Calculated properties

According to r²SCAN, Ti2MoCr in C2/m, #12 has a calculated density of 6.53 g cm⁻³, an energy above the lowest-energy combination of other phases of 54 meV/atom, a cohesive energy per atom of 4.63 eV/atom and a Fermi-level density of states of 0.87 per eV per atom. At the r2SCAN+DMFT at 600 K with a fixed double counting, paramagnetic level, ZrCo3Rh4 in I4/mmm, #139 (double counting: fixed, bands: r2scan, kelvin: 600) shows a PM-state E_gap (DMFT) of 0.0 eV, a largest persistent on-site moment along one axis in the paramagnetic DMFT solution of 0.77 Bohr magnetons and a largest unscreened (instantaneous) local moment along one axis within DMFT of 1.64 Bohr magnetons. At the r²SCAN level, ZnTiN2 in Pmc2_1, #26 shows a ΔE_f of -1.1 eV/atom. According to r²SCAN, CoPtAl in Cmcm has a ΔE_f of -0.6 eV/atom. At the r2SCAN+rVV10 level, Be4P2S in R-3m, #166 shows a calculated density of 2.19 g cm⁻³, an energy above the lowest-energy combination of other phases of 289 meV/atom, a cohesive energy per atom of 3.97 eV/atom and a Fermi-level density of states of 0.17 per eV per atom. At the r²SCAN level, TiSiO4 in I4_1/a, #88 shows a ΔE_f of -3.0 eV/atom. At the PBEsol+DMFT at 600 K with a fixed double counting, paramagnetic level, MnRu3Si4 in P2_1, #4 shows a PM-state E_gap (DMFT) of 0.0 eV, an effective mass enhancement from dynamical mean-field theory of 2.01, a DMFT Sommerfeld coefficient C_el/T per formula unit of 25.9 mJ/(mol K²), an equal-time local moment from DMFT of 2.26 Bohr magnetons and a long-lived local magnetic moment (DMFT) of 1.30 Bohr magnetons. According to r²SCAN, GaSi3N5 in Cm, #8 has a cell volume per atom of 11 Å³/atom. According to r²SCAN, TaNb5WBi(001) in Pmm2, #25 has a γ_surf of 2.0 J/m². According to GW (G0W0@r2SCAN), V2O5 in P-62m has a calculated energy gap of 1.1 eV. Experiment gives V2O5 (Pmmn) a band gap of 2.2 eV. At the r²SCAN level, MgFeCuAs2 in P3m1, #156 shows a shear modulus G of 26 GPa and an E of 69 GPa. According to r²SCAN, PrCo3Cu2 in P6/mmm, #191 has a ΔE_f of 0.0 eV/atom. At the r2SCAN+U level, LiFeO2 in Pmmn shows a ΔE_f of -1.9 eV/atom. In experiments on LiFeO2 (cubic, Fm-3m), the formation enthalpy is -769 kJ/mol (298 K).